Crystal, Space group, Theory, G [GPa], Modulus of elasticity in tension [GPa]
Mg2HfB6, Cmmm, DFT (PBEsol), 167, 387